Relaxed structures from a DFT study of interstitial H near the interface of SiO2 on relaxed Si0.25Ge0.75(001)

They can include metastable forms and reference structures, such as a clean host or a free molecule. Learned potentials proposed many of the starting structures, and made any amorphous part.

A periodic cell (Ge140H9O144Si132, net moment 1 μB), relaxed in HSE06:
425
Lattice="11.2212 11.2212 0 -11.2212 11.2212 0 0.0683 0.5976 30.4881" pbc="T T T"
O -0.644 5.568 0.11
O -0.642 16.786 0.111
O -0.077 0.311 0.367
O -0.081 11.539 0.367
Ge 1.672 7.42 0.49
O -5.834 9.292 0.463
O 5.382 9.291 0.466
O -7.628 11.112 0.458
O 3.588 11.112 0.457
Ge -4.537 12.393 0.502
Ge 6.68 12.39 0.499
Ge 1.675 18.639 0.491
Si 4.801 4.82 0.728
Si -4.532 6.377 0.742
Si 4.801 16.04 0.727
Si -4.533 17.598 0.743
Si 0.978 1.48 0.808
Si -1.133 10.374 0.834
Si 10.09 10.369 0.83
Si 0.975 12.704 0.816
Si -1.578 4.496 0.894
Si -1.577 15.718 0.897
Si -5.332 8.369 1.724
Si 5.888 8.368 1.725
Si -8.453 11.595 1.82
Si 2.766 11.594 1.821
Ge 2.906 5.81 1.874
Ge -5.547 14.153 1.932
Ge 5.675 14.151 1.931
Ge 2.908 17.03 1.875
Ge 0.102 8.642 1.964
Ge -2.874 11.412 2.036
Ge 8.347 11.409 2.03
Ge 0.103 19.86 1.964
Ge -0.159 3.037 2.104
Ge -0.162 14.259 2.113
Ge -2.897 5.75 2.33
Ge -2.897 16.972 2.331
Ge 1.461 4.402 3.335
Ge -6.929 7.27 3.28
Ge 4.292 7.27 3.281
Ge -4.16 9.816 3.324
Ge 7.062 9.816 3.323
Ge -9.635 10.023 3.313
Ge 1.586 10.023 3.315
Ge -7.051 12.831 3.33
Ge 4.17 12.831 3.329
Ge 1.462 15.624 3.337
Ge -1.358 7.277 3.428
Ge -1.358 18.498 3.429
Ge -1.512 1.604 3.511
Ge -1.513 12.826 3.519
Ge -4.201 15.411 3.586
Ge 7.02 15.41 3.584
Ge 0.042 0.142 4.738
Ge -5.628 11.309 4.682
Ge 5.594 11.309 4.682
Ge 0.042 11.363 4.74
Si 2.831 3.008 4.765
Ge -5.647 5.754 4.779
Ge 0.035 5.785 4.777
Ge 5.573 5.754 4.78
Si -8.307 8.623 4.751
Si -2.741 8.612 4.836
Si 2.914 8.623 4.752
Si 8.48 8.613 4.836
Si 2.832 14.229 4.766
Ge 0.035 17.006 4.778
Si -2.78 2.94 4.991
Si -2.782 14.163 4.996
Ge 1.438 1.594 6.135
Ge -4.158 7.165 6.147
Ge 1.476 7.223 6.126
Ge 1.439 12.816 6.136
Ge -4.158 18.387 6.147
Ge 1.476 18.445 6.127
Si -1.357 4.381 6.199
Si 4.182 4.372 6.166
Si -6.986 9.977 6.15
Si -1.356 9.986 6.165
Si 4.236 9.977 6.15
Si 9.865 9.986 6.164
Ge -4.224 12.707 6.191
Ge 6.998 12.707 6.189
Si -1.357 15.604 6.201
Si 4.183 15.593 6.166
Ge -5.587 8.597 7.539
Ge 5.634 8.597 7.54
Ge -8.37 11.378 7.546
Ge 2.852 11.378 7.547
Ge 5.592 14.188 7.549
Ge 0.032 2.985 7.57
Ge -2.757 5.762 7.58
Ge 2.828 5.773 7.564
Ge 0.029 8.599 7.562
Ge -2.75 11.345 7.579
Ge 8.472 11.345 7.579
Ge -5.631 14.188 7.55
Ge 0.032 14.206 7.571
Ge -2.758 16.985 7.581
Ge 2.828 16.994 7.564
Ge 0.029 19.821 7.561
Ge -1.379 1.58 8.991
Ge 1.445 4.359 9.002
Ge -6.996 7.2 8.973
Ge -1.389 7.2 9.004
Ge 4.225 7.201 8.974
Ge -9.762 9.973 9
Ge -4.16 9.95 8.994
Ge 1.459 9.973 9
Ge 7.061 9.951 8.994
Ge -7.016 12.807 9.009
Ge -1.379 12.801 8.992
Ge 4.206 12.807 9.009
Ge -4.166 15.552 8.985
Ge 1.445 15.581 9.002
Ge 7.055 15.552 8.984
Ge -1.389 18.423 9.005
Ge 0 5.743 10.399
Si -2.787 8.587 10.399
Si 2.859 8.584 10.395
Ge -5.575 11.382 10.395
Ge 0.03 11.38 10.412
Ge 5.647 11.382 10.396
Si -8.376 14.217 10.406
Si -2.749 14.189 10.389
Si 2.845 14.217 10.406
Si 8.472 14.189 10.388
Ge -5.607 16.978 10.374
Ge 0 16.964 10.399
Ge 5.614 16.978 10.373
Si -2.787 19.809 10.4
Si 2.859 19.805 10.394
Ge 0.03 22.601 10.411
Si -6.976 9.965 11.744
Si -1.41 9.965 11.734
Si 4.245 9.966 11.746
Si -1.41 21.187 11.734
Si -1.396 4.332 11.772
Ge -4.193 7.181 11.772
Ge 1.455 7.154 11.758
Ge -9.761 12.834 11.801
Ge -4.136 12.818 11.791
Ge 1.461 12.834 11.802
Ge 7.085 12.818 11.791
Si -7.004 15.593 11.763
Si -1.396 15.553 11.773
Si 4.217 15.593 11.762
Ge -4.193 18.402 11.773
Ge 1.456 18.376 11.758
Ge -2.794 5.723 13.143
Ge -0.037 8.547 13.084
Ge -8.306 11.385 13.143
Ge 2.915 11.386 13.146
Ge -2.794 16.944 13.144
Ge -0.037 19.769 13.084
Ge 0.019 3.013 13.22
Ge 2.831 5.715 13.207
Ge -5.636 8.578 13.188
Ge 5.585 8.579 13.189
Ge -2.731 11.363 13.183
Ge 8.491 11.363 13.183
Ge 0.019 14.235 13.221
Ge -5.563 14.279 13.159
Ge 5.657 14.279 13.159
Ge 2.831 16.937 13.206
Ge 1.4 9.958 14.411
Ge 1.401 21.18 14.411
Ge -1.383 7.092 14.546
Ge -1.381 18.314 14.546
Ge 4.133 7.2 14.635
Ge -4.128 9.915 14.576
Ge 7.093 9.917 14.576
Ge -6.877 12.825 14.572
Ge -1.377 12.82 14.636
Ge 4.344 12.827 14.574
Ge 9.844 12.82 14.635
Ge 4.133 18.421 14.634
Ge 1.451 4.343 14.726
Ge 1.452 15.566 14.727
Ge -4.218 15.68 14.68
Ge 7.003 15.68 14.679
Si -2.709 8.522 15.933
Si 2.656 8.605 15.924
Ge 0.098 11.345 15.94
Si -2.708 19.744 15.931
Si 2.656 19.826 15.924
Ge 0.099 22.568 15.94
Ge -5.458 11.366 15.989
Ge 5.763 11.367 15.991
Si -8.325 14.094 16.035
Si 2.897 14.097 16.038
Si -2.791 14.24 15.99
Si 8.43 14.239 15.988
Ge 0.013 5.817 16.13
Ge 5.568 5.928 16.135
Ge 0.014 17.04 16.131
Ge 5.568 17.15 16.133
Ge -7.446 10.38 17.028
Ge 3.774 10.381 17.027
Si -0.908 9.518 17.1
Si -9.166 12.09 17.116
Si 2.053 12.091 17.113
Si -0.907 20.741 17.099
Si 0.821 7.835 17.254
Si -4.007 12.775 17.339
Si 7.215 12.777 17.341
Si 0.823 19.059 17.256
Si -4.157 7.382 17.427
Si 7.066 7.383 17.425
Si -6.95 15.521 17.37
Si 4.273 15.525 17.373
Ge -1.31 4.201 17.485
Ge -1.308 15.425 17.487
H -0.289 3.158 17.963
H -0.287 14.383 17.966
O -2.81 12.141 18.3
O 8.415 12.145 18.3
O -3.473 6.262 18.376
O -3.467 17.489 18.376
O 3.299 5.076 18.484
O -4.72 8.538 18.463
O 6.505 8.542 18.458
H -7.247 10.024 18.498
H 3.971 10.027 18.498
Si -5.675 13.895 18.53
Si 5.546 13.896 18.533
O 3.307 16.308 18.489
O -1.327 9.962 18.632
O -1.325 21.186 18.631
O -9.358 12.045 18.773
O 1.859 12.046 18.771
O 1.009 7.708 18.904
O 4.357 12.839 18.949
O 1.011 18.938 18.906
O -6.86 12.839 18.959
Si -2.338 5.491 19.222
Si -2.333 16.718 19.224
Si -2.211 11.091 19.375
Si 9.014 11.095 19.374
O 0.899 5.223 19.641
O 0.905 16.454 19.642
Si 2.39 4.634 19.749
Si -8.29 12.819 19.712
Si 2.928 12.824 19.704
Si 2.394 15.861 19.75
O -1.278 6.595 19.777
O 2.285 14.281 19.84
O -1.274 17.822 19.78
O 2.288 3.054 19.856
Si 6.666 9.161 19.947
O -5.009 14.405 19.913
O 6.204 14.397 19.924
Si 0.322 6.701 19.967
Si -4.558 9.157 19.952
O -3.506 10.373 20.035
O 7.719 10.376 20.033
Si 0.326 17.93 19.971
O -3.071 4.812 20.505
O -6.002 9.692 20.484
O 5.221 9.697 20.475
O -1.254 11.835 20.471
O 9.974 11.839 20.468
O -3.067 16.04 20.507
O -4.069 8.013 21.006
O 7.151 8.017 21.001
Si -4.515 15.491 20.979
Si 6.707 15.48 20.988
O -5.63 16.659 21.034
O 2.995 5.145 21.141
O 2.997 16.361 21.148
O 5.591 16.646 21.058
O -8.027 12.226 21.174
O 3.193 12.242 21.17
O 3.983 7.526 21.276
O 3.99 18.741 21.286
O 0.663 7.142 21.477
O 0.668 18.368 21.482
Si 4.233 5.989 21.697
Si -6.785 9.005 21.733
Si 4.432 9.011 21.721
Si 4.232 17.204 21.711
Si -0.65 11.475 21.941
Si 10.573 11.476 21.94
O -8.078 9.843 22.193
O 3.143 9.857 22.171
O -1.137 9.96 22.179
O -10.26 11.468 22.177
O 0.96 11.478 22.17
O -1.145 21.183 22.171
Si -8.653 11.354 22.368
Si 2.567 11.366 22.36
O -4.387 14.726 22.38
O 6.852 14.712 22.387
Si -4.276 8.008 22.614
Si 6.938 8.012 22.608
O -5.666 8.814 22.916
O 5.545 8.813 22.908
O -1.304 12.465 23.031
O 9.922 12.47 23.027
Si 0.503 6.887 23.059
Si 0.503 18.119 23.065
O -4.33 6.498 23.168
O -4.327 17.723 23.163
O 4.226 5.819 23.302
O 4.21 17.047 23.318
O -0.218 5.479 23.374
O -3.056 8.688 23.372
O 8.15 8.703 23.368
O -0.201 16.703 23.384
Si -1.536 9.145 23.5
Si -1.548 20.371 23.492
O -0.457 7.99 23.716
O -0.477 19.211 23.71
O 1.929 6.949 23.795
O -8.116 11.874 23.803
O 3.104 11.891 23.793
O 1.923 18.215 23.811
Si -4.656 14.283 23.901
Si 6.577 14.273 23.909
O 5.208 13.445 24.067
O -6.025 13.454 24.062
O -3.501 13.246 24.33
Si -1.893 13.18 24.349
O 7.732 13.238 24.346
O -1.348 3.453 24.381
Si 9.34 13.177 24.354
O -1.349 14.674 24.373
Si 3.213 6.272 24.481
Si 3.204 17.526 24.494
Si -1.088 4.998 24.647
Si -1.085 16.218 24.646
Si -4.052 5.928 24.661
Si -4.05 17.153 24.656
O -2.455 5.835 24.835
H 2.216 9.397 24.759
O -1.529 10.058 24.793
O 6.565 15.646 24.787
O -4.66 15.652 24.785
O -2.452 17.056 24.828
O -1.538 21.287 24.783
Si -7.127 12.594 24.869
Si 4.085 12.607 24.867
O 2.814 4.973 25.333
O 3.932 7.35 25.44
O 2.803 16.237 25.361
O 3.933 18.61 25.439
O -4.699 6.986 25.715
O 6.526 6.993 25.709
O -1.448 12.435 25.715
O 9.808 12.433 25.713
O -8.013 13.636 25.715
O 3.198 13.667 25.69
O -6.447 11.566 25.936
O 4.742 11.576 25.946
O -0.251 5.173 26.009
Si -1.01 10.914 26.015
Si 10.23 10.906 26.003
O -0.255 16.385 26.012
O 0.601 10.817 26.14
O 0.622 22.003 26.115
Si 3.23 3.858 26.412
Si -6.035 7.591 26.44
Si 5.184 7.584 26.436
Si 3.225 15.099 26.413
O -6.003 9.154 26.873
O 5.196 9.151 26.856
O -6.562 15.407 27.084
O 4.66 15.407 27.081
Si -6.704 10.583 27.214
Si 4.498 10.579 27.215
O -1.652 10.296 27.365
O 9.588 10.293 27.356
O -8.311 10.449 27.372
O 2.893 10.44 27.391
Si -9.795 11.033 27.501
Si 1.416 11.042 27.523
O 2.189 3.842 27.62
Si -0.49 5.092 27.594
O 2.194 15.069 27.63
Si -0.491 16.309 27.598
O 5.012 6.709 27.785
O -9.905 12.603 27.812
O 1.338 12.611 27.839
O 5.001 17.93 27.784
O -1.992 5.591 27.955
O -1.993 16.809 27.958
O -0.277 3.569 28.144
O -0.273 14.789 28.151
Si -5.98 16.385 28.222
Si 5.24 16.386 28.22
O 0.581 6.103 28.278
O -4.418 15.982 28.347
O 6.803 15.988 28.341
O 0.582 17.322 28.277
Si 1.174 2.871 28.387
Si 1.181 14.103 28.402
Si -0.929 9.755 28.705
O 0.626 10.237 28.683
O -6.175 11.161 28.652
O 5.039 11.151 28.652
Si -0.914 20.974 28.697
O 0.644 21.448 28.668
O -0.881 8.159 28.876
O -0.874 19.379 28.874
Si -3.149 5.44 29.069
Si -3.149 16.658 29.072
Si 0.178 7.086 29.504
Si 0.181 18.304 29.505
O -3.689 6.833 29.744
H -3.782 13.545 29.746
H 7.433 13.544 29.742
O -6.696 16.2 29.658
O 4.527 16.198 29.657
O -3.689 18.052 29.746
O 1.556 2.839 29.947
O -1.729 10.391 29.947
O 9.505 10.392 29.936
O 1.556 14.078 29.964
O -2.55 4.484 30.252
Si -6.111 11.331 30.289
Si 5.104 11.328 30.288
O -2.548 15.704 30.256
H 2.747 9.034 30.439
H 2.749 20.254 30.441

A periodic cell (Ge140H9O144Si132, charge -1), relaxed in HSE06:
425
Lattice="11.2212 11.2212 0 -11.2212 11.2212 0 0.0683 0.5976 30.4881" pbc="T T T"
O -0.653 5.609 0.125
O -0.653 16.805 0.109
O -0.081 0.316 0.368
O -0.075 11.544 0.364
Ge 1.679 7.432 0.49
O -5.831 9.297 0.46
O 5.391 9.301 0.471
O -7.63 11.111 0.466
O 3.599 11.119 0.456
Ge -4.541 12.399 0.499
Ge 6.686 12.399 0.501
Ge 1.669 18.645 0.486
Si 4.801 4.833 0.718
Si -4.523 6.384 0.743
Si 4.807 16.054 0.721
Si -4.528 17.605 0.742
Si 0.98 1.483 0.796
Si -1.13 10.374 0.804
Si 10.086 10.373 0.828
Si 0.983 12.71 0.805
Si -1.57 4.516 0.898
Si -1.577 15.725 0.893
Si -5.33 8.374 1.722
Si 5.894 8.374 1.726
Si -8.458 11.6 1.823
Si 2.771 11.599 1.815
Ge 2.909 5.819 1.873
Ge -5.552 14.16 1.923
Ge 5.675 14.16 1.926
Ge 2.908 17.037 1.869
Ge 0.1 8.648 1.955
Ge -2.87 11.409 2.018
Ge 8.349 11.416 2.032
Ge 0.1 19.864 1.962
Ge -0.15 3.046 2.095
Ge -0.158 14.264 2.103
Ge -2.897 5.755 2.338
Ge -2.898 16.974 2.333
Ge 1.466 4.407 3.333
Ge -6.929 7.275 3.277
Ge 4.295 7.274 3.281
Ge -4.157 9.822 3.319
Ge 7.065 9.822 3.325
Ge -9.639 10.027 3.314
Ge 1.585 10.028 3.308
Ge -7.052 12.837 3.328
Ge 4.171 12.836 3.325
Ge 1.463 15.627 3.333
Ge -1.356 7.284 3.425
Ge -1.359 18.5 3.429
Ge -1.506 1.613 3.505
Ge -1.513 12.826 3.505
Ge -4.206 15.412 3.583
Ge 7.017 15.414 3.585
Ge 0.04 0.147 4.738
Si -8.308 8.626 4.749
Si 2.911 8.626 4.748
Ge -5.628 11.312 4.679
Ge 5.592 11.312 4.678
Ge 0.041 11.365 4.735
Si 2.83 3.011 4.766
Ge -5.65 5.757 4.779
Ge 0.035 5.788 4.774
Ge 5.571 5.755 4.781
Si -2.741 8.615 4.834
Si 8.479 8.614 4.837
Si 2.831 14.231 4.762
Ge 0.034 17.007 4.776
Si -2.78 2.943 4.987
Si -2.784 14.16 4.987
Ge 1.437 1.596 6.136
Ge -4.158 7.166 6.145
Ge 1.475 7.225 6.125
Si -6.987 9.978 6.148
Si 4.233 9.979 6.146
Ge 1.437 12.816 6.133
Ge -4.159 18.387 6.147
Ge 1.475 18.446 6.125
Si -1.359 4.384 6.197
Si 4.18 4.372 6.169
Si -1.357 9.987 6.164
Si 9.863 9.989 6.164
Ge -4.225 12.707 6.19
Ge 6.998 12.708 6.184
Si -1.36 15.601 6.196
Si 4.181 15.593 6.164
Ge -5.59 8.596 7.538
Ge 5.629 8.598 7.537
Ge -8.372 11.377 7.547
Ge 2.849 11.376 7.545
Ge 5.59 14.186 7.547
Ge 0.027 2.986 7.571
Ge -2.76 5.761 7.58
Ge 2.823 5.773 7.566
Ge 0.027 8.598 7.562
Ge -2.752 11.343 7.579
Ge 8.466 11.345 7.577
Ge -5.634 14.185 7.553
Ge 0.028 14.205 7.568
Ge -2.76 16.982 7.579
Ge 2.825 16.992 7.562
Ge 0.027 19.82 7.56
Ge 1.438 4.36 9.005
Ge -6.998 7.195 8.972
Ge -1.392 7.197 9.006
Ge 4.22 7.201 8.973
Ge -4.163 9.947 8.995
Ge -9.766 9.97 9
Ge 1.457 9.97 9
Ge 7.056 9.95 8.992
Ge -7.02 12.803 9.014
Ge -1.381 12.798 8.99
Ge 4.204 12.803 9.008
Ge 9.834 12.8 8.99
Ge 7.053 15.547 8.984
Ge -4.169 15.551 8.985
Ge 1.443 15.578 9
Ge -1.391 18.419 9.004
Ge -0.007 5.74 10.409
Si -2.793 8.581 10.401
Si 2.854 8.581 10.398
Ge -5.578 11.375 10.4
Ge 0.026 11.376 10.411
Ge 5.64 11.376 10.399
Si -8.387 14.214 10.408
Si -2.752 14.186 10.387
Si 2.841 14.212 10.404
Si 8.466 14.184 10.394
Ge -5.612 16.978 10.371
Ge -0.002 16.959 10.399
Ge 5.609 16.969 10.373
Si -2.793 19.808 10.396
Si 2.856 19.798 10.392
Ge 0.019 22.598 10.408
Si -6.981 9.954 11.747
Si -1.414 9.96 11.733
Si -1.417 21.182 11.735
Si -1.405 4.326 11.783
Ge -4.199 7.17 11.772
Ge 1.449 7.155 11.766
Si 4.24 9.96 11.752
Ge -9.779 12.83 11.8
Ge -4.139 12.814 11.791
Ge 1.458 12.827 11.8
Ge 7.078 12.81 11.796
Si -1.396 15.546 11.773
Si -7.012 15.595 11.758
Si 4.213 15.582 11.765
Ge -4.198 18.404 11.769
Ge 1.457 18.366 11.758
Ge -0.045 8.549 13.093
Ge -8.323 11.378 13.131
Ge -5.571 14.28 13.149
Ge -2.796 16.946 13.133
Ge -0.038 19.761 13.077
Ge 0.005 3.004 13.236
Ge -2.811 5.712 13.155
Ge 2.827 5.713 13.212
Ge -5.645 8.558 13.192
Ge 5.582 8.572 13.197
Ge -2.732 11.358 13.182
Ge 2.906 11.378 13.15
Ge 8.482 11.353 13.191
Ge 0.016 14.222 13.223
Ge 5.645 14.261 13.168
Ge 2.827 16.923 13.211
Ge 1.388 9.964 14.424
Ge 1.397 21.169 14.408
Ge -1.4 7.091 14.547
Ge -6.904 12.829 14.546
Ge -1.374 18.302 14.538
Ge 4.126 7.197 14.646
Ge -4.138 9.908 14.563
Ge 7.091 9.905 14.591
Ge -1.375 12.806 14.642
Ge 4.336 12.806 14.588
Ge 4.133 18.394 14.65
Ge 1.445 4.342 14.732
Ge 9.824 12.81 14.654
Ge 1.456 15.541 14.732
Ge -4.224 15.687 14.663
Ge 6.985 15.661 14.691
Si -2.731 8.518 15.933
Si 2.647 8.609 15.928
Ge -5.496 11.363 15.941
Si -2.69 19.73 15.931
Si 2.649 19.808 15.92
Ge 0.097 22.555 15.939
Ge 0.099 11.344 15.973
Ge 5.751 11.346 16.011
Si -8.322 14.096 16.038
Si -2.803 14.243 15.96
Si 8.399 14.223 16.014
Ge -0.002 5.815 16.126
Ge 5.574 5.923 16.137
Si 2.889 14.066 16.056
Ge 0.01 17.013 16.122
Ge 5.538 17.094 16.166
Ge -7.463 10.376 17.01
Si -0.934 9.515 17.115
Ge 3.762 10.37 17.062
Si -9.173 12.092 17.111
Si -0.884 20.718 17.107
Si 0.806 7.835 17.245
Si 2.05 12.089 17.181
Si -4.052 12.771 17.264
Si 0.83 19.016 17.258
Si -4.188 7.359 17.409
Si 7.19 12.752 17.381
Si 4.259 15.446 17.431
Si -6.935 15.515 17.386
Si -4.127 18.582 17.421
Ge -1.323 4.2 17.484
Ge -1.313 15.394 17.478
H -0.29 14.342 17.929
H -0.299 3.157 17.956
O -2.849 12.072 18.147
O 8.434 12.115 18.28
O -3.456 6.289 18.375
O -4.816 8.505 18.414
O 6.556 8.534 18.438
O -3.448 17.457 18.368
O 3.311 5.076 18.486
H -7.25 10.032 18.479
H 3.984 9.984 18.52
Si -5.665 13.873 18.537
O -1.37 9.949 18.643
Si 5.504 13.813 18.621
O 3.284 16.183 18.561
O -1.278 21.182 18.637
O -9.361 12.05 18.769
O 1.836 12.049 18.812
O 1.014 7.698 18.883
O 1.041 18.849 18.896
O -6.859 12.824 18.954
O 4.32 12.786 19.063
Si -2.333 5.501 19.222
Si -2.321 16.683 19.225
Si -2.301 11.095 19.314
Si 9.043 11.086 19.372
O 0.91 5.214 19.621
Si -8.287 12.814 19.711
O 0.911 16.371 19.71
Si 2.403 4.637 19.755
O -1.262 6.588 19.782
O -1.249 17.776 19.773
O 2.308 3.054 19.858
Si -4.644 9.15 19.892
Si 6.706 9.141 19.938
O -3.621 10.386 19.93
Si 2.896 12.692 19.886
O -4.949 14.32 19.918
Si 2.394 15.754 19.853
Si 0.341 6.694 19.958
O 7.764 10.356 20.03
O 2.312 14.19 20.042
O 6.205 14.378 19.965
Si 0.351 17.863 19.984
O -6.084 9.677 20.441
O 5.274 9.682 20.447
O -1.462 11.934 20.403
O -3.07 4.812 20.492
O 9.991 11.857 20.458
O -3.052 16.002 20.503
O -4.121 8.027 20.947
O 7.216 7.984 20.969
Si -4.479 15.412 20.995
Si 6.716 15.482 21.004
O 3 5.155 21.145
O -5.627 16.537 21.065
O 5.605 16.654 21.068
O 4.125 7.488 21.206
O -8.026 12.214 21.17
O 3.006 16.354 21.209
O 3.182 11.971 21.251
O 3.976 18.733 21.317
O 0.718 7.131 21.452
O 0.682 18.364 21.478
Si 4.265 5.972 21.694
Si -6.812 9.007 21.732
Si 4.467 9.006 21.698
Si 4.249 17.2 21.738
Si -0.69 11.642 21.821
O 0.876 11.91 21.812
Si 10.569 11.506 21.941
O -1.02 10.074 22.1
O 3.16 9.733 22.167
O -8.103 9.841 22.208
O -10.264 11.494 22.184
O -1.153 21.218 22.175
Si -8.66 11.36 22.373
O -4.308 14.659 22.399
O 6.895 14.756 22.418
Si 2.328 11.183 22.526
Si 6.979 7.986 22.574
Si -4.253 8.09 22.565
O 5.615 8.81 22.873
O -5.66 8.864 22.887
Si 0.524 6.936 23.037
O -1.452 12.501 22.971
O 9.919 12.512 23.018
O -4.32 17.695 23.131
Si 0.54 18.142 23.069
O -4.255 6.597 23.166
O -3.033 8.863 23.214
O 4.208 5.854 23.306
O 4.274 17.057 23.347
O -3.003 19.838 23.349
O -0.153 5.508 23.382
Si -1.487 9.252 23.385
O -0.206 16.752 23.394
H 1.433 10.432 23.46
Si -1.518 20.379 23.49
O -0.515 8.007 23.604
O -0.38 19.284 23.718
O 1.924 7.04 23.817
O -8.122 11.888 23.805
O 3.2 11.937 23.764
O 1.971 18.205 23.797
Si -4.639 14.277 23.928
Si 6.608 14.342 23.947
O -6.015 13.448 24.043
O 5.24 13.551 24.144
Si -1.894 13.197 24.341
O -1.343 14.694 24.348
O -1.298 3.49 24.387
Si 9.367 13.222 24.358
O 7.764 13.306 24.389
Si 3.208 6.346 24.479
O -3.502 13.276 24.464
Si 3.244 17.525 24.504
Si -1.038 5.039 24.645
Si -1.087 16.231 24.641
Si -4.056 17.16 24.637
Si -3.991 6.009 24.653
O -1.488 10.075 24.743
O -2.394 5.895 24.832
Si 4.107 12.63 24.849
O -4.688 15.669 24.772
O 6.623 15.735 24.796
O -2.46 17.058 24.836
O -1.567 21.301 24.781
Si -7.134 12.624 24.858
O 2.806 5.052 25.351
O 3.941 7.414 25.437
O 2.822 16.246 25.371
O 3.963 18.618 25.449
O 6.531 7.012 25.684
O -4.645 7.064 25.71
O -1.358 12.448 25.674
O 9.848 12.454 25.701
O -8.015 13.699 25.668
O 3.213 13.664 25.724
O -0.217 5.199 26.02
Si -0.943 10.918 25.96
Si 10.228 10.917 25.991
O -6.475 11.607 25.951
O 4.802 11.623 25.956
O -0.256 16.392 26.011
O 0.661 10.797 26.121
O 0.619 21.983 26.108
Si 3.227 3.908 26.392
Si -5.997 7.623 26.436
Si 5.204 7.624 26.419
Si 3.243 15.098 26.416
O -5.992 9.188 26.869
O 5.245 9.184 26.858
O -6.565 15.437 27.075
O 4.677 15.432 27.082
Si -6.711 10.605 27.213
Si 4.543 10.618 27.199
O -1.601 10.308 27.317
O 9.584 10.32 27.353
O -8.315 10.442 27.377
O 2.942 10.463 27.394
Si -9.798 11.032 27.489
Si 1.458 11.048 27.5
O 2.194 3.85 27.609
Si -0.473 5.099 27.598
O 2.211 15.088 27.639
Si -0.485 16.311 27.594
O 5.032 6.739 27.77
O -9.897 12.608 27.78
O 1.348 12.616 27.831
O 5.056 17.957 27.78
O -1.974 5.603 27.96
O -1.986 16.813 27.963
O -0.27 3.57 28.138
O -0.26 14.795 28.151
Si -5.976 16.416 28.207
Si 5.262 16.408 28.213
O 0.597 6.094 28.307
O -4.419 15.996 28.346
O 0.581 17.331 28.278
Si 1.182 2.872 28.367
Si 1.198 14.107 28.39
O 6.819 15.993 28.353
Si -0.893 9.773 28.662
O 0.665 10.243 28.667
O -6.187 11.179 28.656
O 5.075 11.171 28.656
Si -0.919 20.991 28.689
O 0.638 21.468 28.669
O -0.856 8.175 28.853
O -0.875 19.394 28.864
Si -3.133 5.449 29.071
Si -3.147 16.664 29.07
Si 0.184 7.102 29.505
Si 0.174 18.315 29.497
O -6.696 16.234 29.645
O 4.537 16.231 29.649
H -3.791 13.551 29.741
O -3.681 18.06 29.749
O -3.673 6.842 29.751
H 7.447 13.556 29.751
O 1.564 2.825 29.929
O -1.705 10.406 29.905
O 9.499 10.397 29.936
O 1.566 14.081 29.957
O -2.532 4.494 30.255
Si -6.115 11.338 30.29
Si 5.117 11.337 30.284
O -2.551 15.709 30.257
H 2.744 20.262 30.442
H 2.759 9.046 30.451
